Sc6As3TeS2 (No. 12) | r2SCAN meta-GGA | incompressibility 88 GPa
Sr2Pt3ZnAl4 (No. 115) | r2SCAN meta-GGA | incompressibility 95 GPa
V2Te3 (No. 2) | r2SCAN meta-GGA | incompressibility 50 GPa
BaSiTeO6 (P-31c) | r2SCAN meta-GGA | incompressibility 117 GPa
NbV2Ru (No. 225) | r2SCAN meta-GGA | incompressibility 230 GPa
Ag2ScAlTe4 (I-4) | r²SCAN+rVV10 | incompressibility 47 GPa
KSbB2O6 (No. 9) | r2SCAN meta-GGA | incompressibility 62 GPa
V5Si3N (No. 193) | r2SCAN meta-GGA | incompressibility 216 GPa
Nb14RuPt (No. 65) | r2SCAN meta-GGA | incompressibility 193 GPa
Mn3Pt5 (No. 65) | r2SCAN meta-GGA | incompressibility 200 GPa
MgNiAl4 (No. 63) | r2SCAN meta-GGA | incompressibility 92 GPa
La2Rh3Al (No. 166) | r2SCAN meta-GGA | incompressibility 117 GPa
Ca3AgAu6Ge4 (No. 44) | r2SCAN meta-GGA | incompressibility 88 GPa
La3Co4Si4 (No. 217) | r2SCAN meta-GGA | incompressibility 104 GPa
Sr2Pt (No. 225) | r2SCAN meta-GGA | incompressibility 38 GPa
Nd2HgO4 (No. 12) | r2SCAN meta-GGA | incompressibility 109 GPa